Simulation summary

r²SCAN gives the (112̄0) surface of Rb₃OI [P6₃/mmc] (slab thickness = 15.4 Å) an EA of 0.78 eV.
PBEsol+DMFT gives MnPd6Bi [P4/mmm] a maximum PM-phase persistent d-shell moment of 4.218 Bohr magnetons and a largest instantaneous d-electron local moment of 4.285 Bohr magnetons.
BEEF-vdW predicts that the (112̄0) surface of ScZrCu₄Ga₂ [P6̄m2] (slab thickness = 8.3 Å) has a DOS within ~0.2 eV of EF of 0.816 states/eV per atom.
LDA gives the (100) surface of BaAgGaGe2 [I-4m2] (4.6 Å film) a theoretical Eg of 0.00 eV.
GGA-PBEsol gives the (0001) surface of Fe₂Al [P3̄m1] (slab thickness = 10.2 Å) a mean distance to the closest neighbouring atom of 2.366 Å, a film thickness t from the outermost nuclear positions of 8.790 Å and a smallest interatomic separation of 2.249 Å.
GGA-PBEsol gives the (110) surface of PdAu₈ [I4/mmm] (slab thickness = 12.2 Å) a work function Φ of 5.26 eV.
r²SCAN predicts that the point defect Ga_Sn (site 2 of 3) in La₂PdCu₃Sn₄ [C222] (site fraction 1/12) has an a-axis length of 6.369 Å, a lattice parameter b of 6.398 Å, a lattice parameter c of 10.57 Å, a mean dopant–neighbour distance over the 4 closest atoms of 2.530 Å and a volumetric strain based on volume per atom of -1.300 %.
r²SCAN+SOC predicts that the point defect As_Si in WSi [P4/nmm] (site fraction 1/16) has a ΔE_sub of 0.82 eV.
LDA predicts that the (110) surface of ordered HgSe₀.₅Te₀.₅ [I4̄2d] (slab thickness = 4.5 Å) (remark: doubtful: it includes the strain energy of another functional's geometry) has a γ_surf of 0.23 J/m^2.
GGA-PBEsol gives the (112̄0) surface of LaFeO₃ [R3̄c] (slab thickness = 5.4 Å) (remark: doubtful) a spin polarization P close to the Fermi level of -73.26 %.
GGA-PBEsol gives BaAg₂GeSeS₃ [Cm] an electron band mass of 0.18 m_0.
r²SCAN predicts that Ag3Cu [P4/mmm] has an a-axis length of 2.852 Å and a lattice parameter c of 15.61 Å.
LDA+SOC gives GeAs₂Te₄ [R3̄m] a theoretical HOMO-LUMO energy gap ΔEHL of 0.148 eV.
GGA-PBEsol gives the (001) surface of Mn₂Fe [C2/m] (slab thickness = 11.2 Å) a DOS within ~0.2 eV of EF of 1.335 states/eV per atom.
r²SCAN predicts that the (100) surface of VNbO₄ [Cmm2] (slab thickness = 6.6 Å) has a DOS within ~0.2 eV of EF of 0.174 states/eV per atom, a spin polarization P close to the Fermi level of 74.44 % and a largest single-site spin moment (m_max) of 1.499 Bohr magnetons.
HSE predicts that the point defect Zn_Al (site 1 of 3) in Y₂Au₃Al₄Sn [C222] (site fraction 1/12) has a DOS within ~0.4 eV of EF of 0.275 states/eV per atom.